| compound | symmetry | case | method | computed bandgap energy [eV] | experiment |
|---|---|---|---|---|---|
| K2TaNbO6 | Fm-3m | - | GW (G₀W₀@PBE) | 2.9 | KTa0.5Nb0.5O3 (alloy): band gap 3.6 eV |
| ordered Ga₀.₅Al₀.₅P | - | (11-20)-oriented slab, ≈8-Å-thick layer, film plane {110} in the underlying cubic frame | vdW-DF | 1.4 | - |